Relaxed structures from a DFT study of CH3 adsorbed on Al-terminated θ-CuAl2(001) precovered with 2.2 dmap per nm²

They can include metastable forms and reference structures, such as a clean host or a free molecule. Learned potentials proposed many of the starting structures, and made any amorphous part.

A slab (Al80C21Cu30H51N4O4), relaxed in rev-vdW-DF2 with the first 60 atoms held:
190
Lattice="13.5152 0 0 0 13.5152 0 0 0 27.5" pbc="T T F"
Al 2.275 0.068 6
Al 5.474 0.428 6
Al 13.447 2.275 6
Al 3.131 2.635 6
Al 7.681 2.771 6
Al 10.88 3.131 6
Al 5.338 4.978 6
Al 8.537 5.338 6
Al 13.087 5.474 6
Al 2.771 5.834 6
Al 10.744 7.681 6
Al 0.428 8.041 6
Al 4.978 8.177 6
Al 8.177 8.537 6
Al 2.635 10.384 6
Al 5.834 10.744 6
Al 10.384 10.88 6
Al 0.068 11.24 6
Al 8.041 13.087 6
Al 11.24 13.447 6
Cu 0 0 7.218
Cu 9.461 1.352 7.218
Cu 5.406 2.703 7.218
Cu 1.352 4.055 7.218
Cu 10.812 5.406 7.218
Cu 6.758 6.758 7.218
Cu 2.703 8.109 7.218
Cu 12.164 9.461 7.218
Cu 8.109 10.812 7.218
Cu 4.055 12.164 7.218
Al 3.987 0.924 8.435
Al 7.186 1.284 8.435
Al 11.736 1.419 8.435
Al 1.419 1.779 8.435
Al 9.393 3.627 8.435
Al 12.591 3.987 8.435
Al 3.627 4.122 8.435
Al 6.826 4.482 8.435
Al 1.284 6.33 8.435
Al 4.482 6.69 8.435
Al 9.033 6.826 8.435
Al 12.232 7.186 8.435
Al 6.69 9.033 8.435
Al 9.889 9.393 8.435
Al 0.924 9.529 8.435
Al 4.122 9.889 8.435
Al 12.096 11.736 8.435
Al 1.779 12.096 8.435
Al 6.33 12.232 8.435
Al 9.529 12.591 8.435
Cu 0 0 9.653
Cu 9.461 1.352 9.653
Cu 5.406 2.703 9.653
Cu 1.352 4.055 9.653
Cu 10.812 5.406 9.653
Cu 6.758 6.758 9.653
Cu 2.703 8.109 9.653
Cu 12.164 9.461 9.653
Cu 8.109 10.812 9.653
Cu 4.055 12.164 9.653
Al 2.833 5.797 10.692
Al 8.277 8.51 10.688
Al 2.566 10.417 10.712
Al 10.422 10.927 10.747
Al 2.264 0.084 10.798
Al 5.5 0.44 10.762
Al 13.418 2.276 10.774
Al 7.65 2.722 10.839
Al 10.899 3.116 10.785
Al 5.34 4.948 10.765
Al 8.51 5.295 10.769
Al 13.091 5.506 10.808
Al 10.834 7.673 10.839
Al 0.423 8.048 10.841
Al 5.802 10.667 10.783
Al 8.046 13.121 10.803
Al 11.242 13.447 10.764
Al 3.139 2.678 10.866
Al 4.967 8.155 10.87
Al 0.029 11.251 10.868
Cu 1.355 4.064 12.129
Cu 6.707 6.771 12.11
Cu 2.73 8.092 12.131
Cu 8.096 10.901 12.111
Cu 13.491 13.453 12.144
Cu 9.415 1.357 12.154
Cu 5.412 2.674 12.207
Cu 10.868 5.474 12.173
Cu 12.214 9.464 12.18
Cu 4.015 12.148 12.165
Al 6.339 12.439 12.822
Al 3.83 0.949 12.938
Al 9.332 3.728 12.933
Al 1.215 6.348 12.871
Al 4.331 6.295 12.929
Al 9.844 12.524 12.942
Al 1.35 1.782 13.021
Al 12.534 3.82 13.017
Al 8.992 6.937 12.964
Al 6.807 9.051 12.974
Al 9.852 9.442 12.969
Al 1.107 9.791 12.985
Al 4.092 9.891 13.05
Al 11.701 1.335 13.112
Al 6.804 4.538 13.088
Al 1.804 12.351 13.439
Al 7.379 1.763 13.528
Al 11.818 7.393 13.506
Al 12.29 11.628 13.475
Al 3.478 3.816 13.572
O 0.004 6.808 14.213
O 6.757 0.056 14.251
O 5.504 9.413 14.321
H 5.079 7.505 15.023
H 8.027 12.199 15.147
O 12.661 11.265 15.188
C 5.346 8.498 15.444
H 13.465 0.401 15.503
H 2.27 6.078 15.511
H 7.463 8.023 15.488
C 7.349 13.026 15.45
H 9.766 2.678 15.637
C 3.315 3.656 15.595
C 0.149 6.527 15.617
H 3.599 0.072 15.677
H 9.242 0.513 15.667
H 2.257 1.237 15.745
N 7.77 1.968 15.687
H 11.16 5.382 15.726
H 9.654 6.32 15.671
N 11.401 7.498 15.695
H 9.663 8.701 15.73
N 1.667 12.725 15.726
H 8.511 3.938 15.815
H 13.344 5.481 15.797
H 3.327 9.145 15.777
H 11.216 9.601 15.81
H 5.697 11.692 15.814
H 5.687 1.684 15.947
H 2.255 3.67 15.903
H 1.874 7.764 15.922
H 3.764 2.739 16.003
H 6.236 3.367 16.039
H 1.485 10.639 16.01
H 3.142 11.295 16.045
C 2.612 0.272 16.12
C 8.222 0.61 16.066
C 8.808 2.926 16.12
H 3.815 4.509 16.085
C 10.662 6.285 16.108
C 1.578 6.719 16.076
H 11.154 13.402 16.055
C 6.678 8.398 16.192
H 13.157 8.53 16.162
C 10.677 8.705 16.153
C 0.32 13.147 16.206
C 6.485 2.335 16.32
C 12.747 7.516 16.309
C 12.8 12.031 16.349
H 5.627 5.958 16.381
C 4.242 8.97 16.359
C 2.108 11.474 16.358
C 6.281 12.444 16.365
H 6.971 9.417 16.5
H 7.39 5.771 16.566
C 11.477 12.659 16.8
H 5.596 13.209 16.757
H 4.534 9.9 16.872
H 10.699 11.884 16.87
C 6.468 6.151 17.063
H 1.677 6.466 17.143
H 4.041 8.211 17.127
H 0.443 0.112 17.199
H 2.699 0.314 17.225
H 8.265 0.512 17.168
H 8.927 2.884 17.22
H 10.589 6.238 17.211
H 13.138 11.351 17.163
H 6.762 11.943 17.221
H 10.614 8.706 17.259
H 6.554 2.254 17.422
H 12.678 7.312 17.396
N 6.561 7.567 17.385
H 2.074 11.549 17.463
H 11.576 13.154 17.78
H 6.303 5.57 17.983
H 8.618 7.501 18.007
C 7.611 7.816 18.357
H 7.652 8.889 18.597
H 7.39 7.264 19.284

A slab (Al80C21Cu30H51N4O4), relaxed in rev-vdW-DF2 with the first 60 atoms held:
190
Lattice="13.5152 0 0 0 13.5152 0 0 0 27.5" pbc="T T F"
Al 2.275 0.068 6
Al 5.474 0.428 6
Al 13.447 2.275 6
Al 3.131 2.635 6
Al 7.681 2.771 6
Al 10.88 3.131 6
Al 5.338 4.978 6
Al 8.537 5.338 6
Al 13.087 5.474 6
Al 2.771 5.834 6
Al 10.744 7.681 6
Al 0.428 8.041 6
Al 4.978 8.177 6
Al 8.177 8.537 6
Al 2.635 10.384 6
Al 5.834 10.744 6
Al 10.384 10.88 6
Al 0.068 11.24 6
Al 8.041 13.087 6
Al 11.24 13.447 6
Cu 0 0 7.218
Cu 9.461 1.352 7.218
Cu 5.406 2.703 7.218
Cu 1.352 4.055 7.218
Cu 10.812 5.406 7.218
Cu 6.758 6.758 7.218
Cu 2.703 8.109 7.218
Cu 12.164 9.461 7.218
Cu 8.109 10.812 7.218
Cu 4.055 12.164 7.218
Al 3.987 0.924 8.435
Al 7.186 1.284 8.435
Al 11.736 1.419 8.435
Al 1.419 1.779 8.435
Al 9.393 3.627 8.435
Al 12.591 3.987 8.435
Al 3.627 4.122 8.435
Al 6.826 4.482 8.435
Al 1.284 6.33 8.435
Al 4.482 6.69 8.435
Al 9.033 6.826 8.435
Al 12.232 7.186 8.435
Al 6.69 9.033 8.435
Al 9.889 9.393 8.435
Al 0.924 9.529 8.435
Al 4.122 9.889 8.435
Al 12.096 11.736 8.435
Al 1.779 12.096 8.435
Al 6.33 12.232 8.435
Al 9.529 12.591 8.435
Cu 0 0 9.653
Cu 9.461 1.352 9.653
Cu 5.406 2.703 9.653
Cu 1.352 4.055 9.653
Cu 10.812 5.406 9.653
Cu 6.758 6.758 9.653
Cu 2.703 8.109 9.653
Cu 12.164 9.461 9.653
Cu 8.109 10.812 9.653
Cu 4.055 12.164 9.653
Al 3.073 2.541 10.687
Al 10.951 3.116 10.734
Al 8.527 5.262 10.729
Al 2.577 10.417 10.748
Al 5.787 10.681 10.733
Al 10.417 10.947 10.71
Al 5.524 0.447 10.788
Al 13.45 2.28 10.766
Al 7.687 2.697 10.837
Al 5.351 4.986 10.826
Al 13.079 5.45 10.85
Al 2.821 5.831 10.772
Al 10.729 7.725 10.816
Al 0.433 8.024 10.783
Al 4.96 8.128 10.823
Al 8.202 8.547 10.832
Al 8.066 13.113 10.832
Al 11.282 13.473 10.843
Al 2.233 0.016 10.852
Al 0.043 11.271 10.869
Cu 1.305 4.081 12.103
Cu 10.871 5.469 12.134
Cu 2.75 8.085 12.127
Cu 12.191 9.519 12.137
Cu 8.117 10.848 12.114
Cu 4.041 12.248 12.141
Cu 9.504 1.324 12.156
Cu 5.517 2.694 12.2
Cu 6.699 6.789 12.203
Cu 0.003 13.479 12.18
Al 3.625 4.151 12.803
Al 3.828 1.079 12.935
Al 9.03 6.888 12.927
Al 6.366 12.389 12.86
Al 11.873 1.708 12.977
Al 9.547 3.656 12.987
Al 7.055 4.493 13.007
Al 1.255 6.373 12.99
Al 12.372 7.241 12.993
Al 6.537 9.176 12.958
Al 1.039 9.693 12.968
Al 9.822 12.5 12.982
Al 1.34 1.855 13.091
Al 9.972 9.611 13.094
Al 4.027 9.995 13.068
Al 1.849 12.213 13.388
Al 7.499 1.72 13.54
Al 12.688 4.254 13.543
Al 4.555 7.083 13.486
Al 12.313 11.667 13.494
O 3.947 5.359 14.187
O 6.797 0.047 14.265
O 9.432 8.193 14.277
H 11.094 7.356 15.205
O 12.754 11.5 15.211
H 5.15 4.094 15.264
H 0.53 0.526 15.459
H 10.138 2.054 15.49
C 4.391 4.871 15.466
H 9.12 5.861 15.546
C 10.112 7.788 15.496
H 6.131 11.242 15.526
H 7.907 11.36 15.511
H 4.014 12.845 15.543
H 3.012 0.804 15.649
H 2.818 3.398 15.638
C 12.771 4.493 15.553
H 8.996 0.054 15.749
H 2.518 6.843 15.697
N 4.586 7.348 15.689
H 10.845 9.815 15.745
N 1.94 12.495 15.651
C 6.881 13.267 15.672
H 11.614 0.397 15.768
N 8.042 1.914 15.76
H 9.306 3.606 15.77
H 6.47 8.297 15.85
H 2.874 8.573 15.757
H 13.373 5.36 15.872
H 6.168 6.021 15.918
H 5.066 9.384 15.905
H 13.205 3.584 16.008
H 11.755 4.62 15.967
H 1.276 10.507 15.954
H 3.048 10.743 15.95
C 6.99 11.78 15.957
C 3.129 13.291 16.019
C 9.341 2.547 16.062
C 3.192 7.592 16.13
H 5.961 0.14 16.151
C 8.091 0.503 16.191
H 5.994 2.261 16.222
H 7.041 3.705 16.175
C 3.249 4.218 16.237
C 5.094 6.04 16.168
C 9.302 6.723 16.211
C 5.448 8.411 16.238
C 0.728 13.206 16.155
C 2.089 11.167 16.281
C 12.99 12.331 16.306
C 10.337 9.03 16.357
C 6.987 2.651 16.481
H 2.437 4.915 16.482
H 8.33 7.131 16.533
H 12.617 7.597 16.634
H 9.346 9.424 16.647
C 11.8 13.239 16.621
H 12.989 9.337 16.796
H 10.902 12.625 16.782
H 7 11.607 17.046
H 0.96 0.123 17.149
H 9.561 2.475 17.145
H 9.849 6.38 17.101
H 3.257 13.302 17.12
H 3.636 3.79 17.177
H 3.125 7.564 17.234
H 13.153 11.676 17.191
H 8.161 0.434 17.295
H 4.988 5.968 17.268
H 5.457 8.365 17.345
C 12.5 8.47 17.291
H 2.093 11.259 17.385
H 11.979 0.335 17.521
H 7.139 2.578 17.576
N 11.087 8.721 17.572
H 13.022 8.251 18.235
H 11.338 10.744 18.265
C 10.928 9.758 18.579
H 9.86 9.89 18.811
H 11.444 9.455 19.502

A slab (Al80C21Cu30H51N4O4), relaxed in rev-vdW-DF2 with the first 60 atoms held:
190
Lattice="13.5152 0 0 0 13.5152 0 0 0 27.5" pbc="T T F"
Al 2.275 0.068 6
Al 5.474 0.428 6
Al 13.447 2.275 6
Al 3.131 2.635 6
Al 7.681 2.771 6
Al 10.88 3.131 6
Al 5.338 4.978 6
Al 8.537 5.338 6
Al 13.087 5.474 6
Al 2.771 5.834 6
Al 10.744 7.681 6
Al 0.428 8.041 6
Al 4.978 8.177 6
Al 8.177 8.537 6
Al 2.635 10.384 6
Al 5.834 10.744 6
Al 10.384 10.88 6
Al 0.068 11.24 6
Al 8.041 13.087 6
Al 11.24 13.447 6
Cu 0 0 7.218
Cu 9.461 1.352 7.218
Cu 5.406 2.703 7.218
Cu 1.352 4.055 7.218
Cu 10.812 5.406 7.218
Cu 6.758 6.758 7.218
Cu 2.703 8.109 7.218
Cu 12.164 9.461 7.218
Cu 8.109 10.812 7.218
Cu 4.055 12.164 7.218
Al 3.987 0.924 8.435
Al 7.186 1.284 8.435
Al 11.736 1.419 8.435
Al 1.419 1.779 8.435
Al 9.393 3.627 8.435
Al 12.591 3.987 8.435
Al 3.627 4.122 8.435
Al 6.826 4.482 8.435
Al 1.284 6.33 8.435
Al 4.482 6.69 8.435
Al 9.033 6.826 8.435
Al 12.232 7.186 8.435
Al 6.69 9.033 8.435
Al 9.889 9.393 8.435
Al 0.924 9.529 8.435
Al 4.122 9.889 8.435
Al 12.096 11.736 8.435
Al 1.779 12.096 8.435
Al 6.33 12.232 8.435
Al 9.529 12.591 8.435
Cu 0 0 9.653
Cu 9.461 1.352 9.653
Cu 5.406 2.703 9.653
Cu 1.352 4.055 9.653
Cu 10.812 5.406 9.653
Cu 6.758 6.758 9.653
Cu 2.703 8.109 9.653
Cu 12.164 9.461 9.653
Cu 8.109 10.812 9.653
Cu 4.055 12.164 9.653
Al 13.393 2.295 10.684
Al 8.522 5.249 10.719
Al 10.422 10.986 10.686
Al 5.509 0.438 10.757
Al 3.099 2.594 10.826
Al 7.675 2.694 10.847
Al 10.891 3.109 10.76
Al 5.314 4.99 10.77
Al 13.109 5.441 10.809
Al 2.746 5.841 10.804
Al 10.691 7.704 10.781
Al 0.442 7.981 10.754
Al 4.964 8.203 10.77
Al 8.19 8.556 10.834
Al 2.631 10.395 10.768
Al 5.79 10.717 10.772
Al 0.108 11.226 10.77
Al 8.046 13.114 10.797
Al 11.275 0.006 10.916
Al 2.251 0.053 10.893
Cu 10.869 5.417 12.113
Cu 6.816 6.819 12.106
Cu 2.682 8.051 12.118
Cu 12.211 9.386 12.092
Cu 8.063 10.804 12.125
Cu 9.488 1.331 12.184
Cu 5.471 2.661 12.203
Cu 1.36 4.121 12.157
Cu 4.033 12.232 12.193
Cu 13.503 13.466 12.167
Al 12.45 7.099 12.833
Al 1.005 9.645 12.931
Al 6.385 12.435 12.853
Al 3.888 1.001 13.03
Al 1.173 1.866 13.01
Al 9.467 3.673 13.028
Al 12.494 3.657 12.957
Al 3.724 4.22 12.955
Al 6.955 4.546 12.97
Al 4.576 6.709 13.031
Al 9.08 6.818 12.987
Al 6.444 9.127 12.989
Al 9.973 9.53 12.984
Al 12.091 11.629 13.033
Al 9.634 12.481 12.989
Al 3.971 9.938 13.12
Al 1.767 12.091 13.288
Al 11.673 1.138 13.546
Al 7.448 1.803 13.53
Al 1.818 6.202 13.521
O 6.951 0.07 14.244
O 0.068 6.635 14.241
O 2.472 1.456 14.344
O 9.531 8.185 14.277
H 7.97 9.191 15.195
H 0.219 0.28 15.426
C 11.385 0.765 15.532
H 5.357 2.487 15.516
H 11.15 6.611 15.461
H 7.737 6.709 15.464
C 8.839 8.569 15.497
H 6.065 11.36 15.531
H 6.27 3.995 15.637
C 13.3 6.699 15.646
H 3.542 7.969 15.641
H 1.831 8.411 15.644
N 1.685 12.35 15.572
H 3.776 12.642 15.632
C 6.557 13.473 15.618
H 5.498 0.275 15.692
H 10.298 0.758 15.701
C 2.015 1.404 15.711
H 11.923 5.023 15.687
N 2.218 6.33 15.747
H 13.228 11.574 15.693
H 1.292 2.243 15.823
N 7.449 2.256 15.756
H 8.549 4.051 15.828
H 4.229 5.703 15.838
H 10.091 10.311 15.834
H 1.008 10.359 15.75
H 13.299 7.766 15.949
H 3.243 10.978 15.884
H 11.743 13.298 15.877
C 1.164 0.163 15.973
C 6.191 2.973 16.037
H 3.024 4.406 15.961
C 11.955 6.083 15.989
H 7.741 11.711 16.036
H 9.525 2.577 16.071
C 2.566 7.725 16.084
C 0.716 11.361 16.091
C 3.012 12.028 16.123
C 6.695 12.047 16.123
H 11.824 1.549 16.178
H 0.779 4.87 16.151
C 8.339 7.304 16.196
C 8.567 3.058 16.299
C 3.257 5.432 16.272
C 0.917 5.95 16.331
H 8.471 0.532 16.381
C 7.441 0.92 16.394
C 9.774 9.397 16.364
H 9.213 6.694 16.478
H 5.655 7.471 16.486
H 3.559 2.641 16.581
H 10.674 8.815 16.622
H 6.365 9.101 16.561
H 3.915 0.909 16.706
C 3.113 1.654 16.735
H 0.919 0.149 17.056
H 6.002 3.01 17.128
H 11.774 6.158 17.075
C 6.27 8.156 17.112
H 2.603 7.862 17.183
H 0.689 11.399 17.197
H 6.383 11.981 17.178
H 3.039 12.171 17.221
H 9.263 9.68 17.296
H 7.111 0.996 17.449
H 8.457 3.163 17.396
H 3.302 5.493 17.378
H 0.907 6.133 17.424
N 7.578 7.588 17.412
H 2.671 1.638 17.744
H 6.841 5.593 17.706
H 5.731 8.356 18.051
C 7.43 6.388 18.221
H 8.42 5.975 18.465
H 6.915 6.636 19.161

A slab (Al80C20Cu30H48N4O4), relaxed in rev-vdW-DF2 with the first 60 atoms held:
186
Lattice="13.5152 0 0 0 13.5152 0 0 0 27.5" pbc="T T F"
Al 2.275 0.068 6
Al 5.474 0.428 6
Al 13.447 2.275 6
Al 3.131 2.635 6
Al 7.681 2.771 6
Al 10.88 3.131 6
Al 5.338 4.978 6
Al 8.537 5.338 6
Al 13.087 5.474 6
Al 2.771 5.834 6
Al 10.744 7.681 6
Al 0.428 8.041 6
Al 4.978 8.177 6
Al 8.177 8.537 6
Al 2.635 10.384 6
Al 5.834 10.744 6
Al 10.384 10.88 6
Al 0.068 11.24 6
Al 8.041 13.087 6
Al 11.24 13.447 6
Cu 0 0 7.218
Cu 9.461 1.352 7.218
Cu 5.406 2.703 7.218
Cu 1.352 4.055 7.218
Cu 10.812 5.406 7.218
Cu 6.758 6.758 7.218
Cu 2.703 8.109 7.218
Cu 12.164 9.461 7.218
Cu 8.109 10.812 7.218
Cu 4.055 12.164 7.218
Al 3.987 0.924 8.435
Al 7.186 1.284 8.435
Al 11.736 1.419 8.435
Al 1.419 1.779 8.435
Al 9.393 3.627 8.435
Al 12.591 3.987 8.435
Al 3.627 4.122 8.435
Al 6.826 4.482 8.435
Al 1.284 6.33 8.435
Al 4.482 6.69 8.435
Al 9.033 6.826 8.435
Al 12.232 7.186 8.435
Al 6.69 9.033 8.435
Al 9.889 9.393 8.435
Al 0.924 9.529 8.435
Al 4.122 9.889 8.435
Al 12.096 11.736 8.435
Al 1.779 12.096 8.435
Al 6.33 12.232 8.435
Al 9.529 12.591 8.435
Cu 0 0 9.653
Cu 9.461 1.352 9.653
Cu 5.406 2.703 9.653
Cu 1.352 4.055 9.653
Cu 10.812 5.406 9.653
Cu 6.758 6.758 9.653
Cu 2.703 8.109 9.653
Cu 12.164 9.461 9.653
Cu 8.109 10.812 9.653
Cu 4.055 12.164 9.653
Al 2.832 5.79 10.721
Al 8.273 8.518 10.707
Al 2.563 10.421 10.711
Al 2.255 0.041 10.824
Al 5.517 0.433 10.759
Al 13.419 2.271 10.783
Al 3.111 2.606 10.76
Al 7.679 2.735 10.819
Al 10.902 3.114 10.774
Al 5.344 4.944 10.8
Al 8.525 5.311 10.781
Al 13.08 5.518 10.789
Al 10.833 7.685 10.846
Al 0.417 8.064 10.834
Al 4.972 8.184 10.847
Al 5.8 10.686 10.787
Al 10.422 10.923 10.753
Al 8.057 13.117 10.809
Al 11.247 13.446 10.773
Al 0.027 11.261 10.876
Cu 1.305 4.082 12.093
Cu 6.709 6.791 12.125
Cu 2.724 8.105 12.128
Cu 8.099 10.894 12.116
Cu 9.425 1.346 12.154
Cu 5.481 2.657 12.158
Cu 10.869 5.492 12.177
Cu 12.219 9.482 12.197
Cu 4.032 12.183 12.169
Cu 0.005 13.479 12.153
Al 1.188 6.371 12.846
Al 6.356 12.437 12.832
Al 3.854 1.009 12.934
Al 1.377 1.839 13.049
Al 9.388 3.706 12.952
Al 12.51 3.813 13.002
Al 4.364 6.419 12.959
Al 9.002 6.964 12.974
Al 6.75 9.083 12.975
Al 9.863 9.465 13.007
Al 1.1 9.8 12.992
Al 9.846 12.515 12.953
Al 11.701 1.323 13.129
Al 6.878 4.533 13.057
Al 4.032 9.933 13.065
Al 3.557 3.943 13.155
Al 1.833 12.356 13.434
Al 7.39 1.757 13.521
Al 11.825 7.41 13.522
Al 12.31 11.67 13.486
O 0.011 6.79 14.22
O 6.765 0.053 14.263
O 5.43 9.44 14.335
H 5.134 7.49 14.989
O 12.717 11.364 15.201
H 8.07 12.246 15.183
C 5.288 8.498 15.436
H 0.06 0.499 15.491
H 2.034 5.409 15.472
C 7.355 13.046 15.472
H 13.066 5.285 15.572
C 0.047 6.278 15.565
H 7.433 8.2 15.562
H 3.706 0.051 15.658
H 2.419 1.276 15.741
N 7.68 2.005 15.696
H 9.651 2.775 15.722
H 10.93 5.408 15.735
H 9.552 6.526 15.667
N 11.431 7.477 15.741
H 3.192 8.943 15.691
N 1.746 12.779 15.715
H 9.205 0.603 15.753
H 8.355 3.999 15.823
H 9.85 8.876 15.798
H 5.73 11.666 15.818
H 5.59 1.664 15.872
H 11.491 9.592 15.889
H 11.237 0.027 16.015
H 6.091 3.362 15.972
H 1.492 10.701 16.008
H 3.172 11.292 16.009
C 2.733 0.291 16.11
C 8.165 0.666 16.108
C 1.464 6.129 16.082
C 10.54 6.36 16.122
H 1.987 7.095 16.056
C 8.666 3.002 16.159
C 6.591 8.494 16.239
C 10.857 8.754 16.222
C 0.411 13.239 16.197
C 6.356 2.338 16.272
H 13.293 8.257 16.318
C 4.099 8.837 16.306
C 2.152 11.512 16.343
C 12.862 12.149 16.347
H 5.613 5.99 16.426
C 12.764 7.29 16.362
C 6.296 12.428 16.375
H 7.392 5.905 16.519
H 6.786 9.527 16.574
C 11.548 12.811 16.777
H 5.594 13.175 16.77
H 4.279 9.768 16.864
H 10.759 12.048 16.861
H 3.945 8.036 17.042
H 1.449 5.758 17.119
C 6.476 6.223 17.069
H 0.547 0.204 17.188
H 2.83 0.318 17.214
H 8.168 0.582 17.212
H 10.439 6.309 17.223
H 13.179 11.477 17.176
H 6.787 11.935 17.23
H 8.739 2.978 17.264
H 10.79 8.745 17.327
H 6.385 2.268 17.376
H 12.656 6.99 17.422
N 6.503 7.637 17.416
H 2.141 11.591 17.448
H 11.651 13.326 17.746
H 6.394 5.62 17.986
H 8.571 7.704 18.005
C 7.549 7.925 18.383
H 7.513 8.989 18.664
H 7.387 7.324 19.291
